compound & space group & case & method & result \\
\hline
Ti4Ge3Si & P21/m & - & r²SCAN & formation energy -0.66 eV/atom \\
Zn2SiTe4 & I-42m & (101) surface & r2SCAN+rVV10 & ionization potential 5.43 eV \\